DFT results

crystal; symmetry; theory; remark; energy of mixing from InGa3O6 and InAl3O6 in the Cm structure [meV/atom]
InAl2GaO6; Cm, No. 8; PBEsol; doubtful: it includes the strain energy of another functional's geometry; 5.932
InAlGa2O6; Cm, No. 8; PBEsol+D3(BJ); doubtful: it includes the strain energy of another functional's geometry; 15.18